Task: estimate the r2SCAN+rVV10 result for a ferroelectric orthorhombic (Pca2_1) Hf0.5Zr0.5O2 (001) film sandwiched between short-circuited VO2-terminated SrVO3(001) electrodes (8 cation planes thick, ordered alloy, cubic perovskite SrVO3 strained to fit the film, abrupt single-domain model, polarization counted from cubic fluorite, at the interface that the polarization points away from) (remark: not checked against measurements; the electrode is strained by up to 6.8%; an electrode reconstructed).
Answer: number of contacts per unit area between film Zr and electrode O atoms 3.8 per nm², minimum Zr(film)–O(electrode) interatomic distance d_min 2.47 Å, mean interfacial bond length between film Zr and electrode O 2.47 Å, number of contacts per unit area between film Zr and electrode V atoms 11.4 per nm², shortest distance from a film zirconium atom to an electrode vanadium atom 3.26 Å and mean interfacial bond length between film Zr and electrode V 3.58 Å

Q: What does r2SCAN+rVV10 give for a tetragonal PbTiO3(001) film (space group P4mm) between two short-circuited SrO-terminated SrRuO3(001) electrodes (17 cation planes thick, ending in TiO2, cubic perovskite SrRuO3 strained to fit the film, abrupt single-domain model, with Zr in place of all the outermost cations at its top interface, polarized away from the top interface, at the interface that the polarization points away from) (remark: not checked against measurements)?
A: The number of contacts per unit area between film Zr and electrode O atoms is 6.6 per nm², the minimum Zr(film)–O(electrode) interatomic distance d_min is 2.49 Å, the mean interfacial bond length between film Zr and electrode O is 2.49 Å, the number of contacts per unit area between film O and electrode Sr atoms is 26.6 per nm², the minimum O(film)–Sr(electrode) interatomic distance d_min is 2.59 Å and the mean interfacial bond length between film O and electrode Sr is 2.59 Å.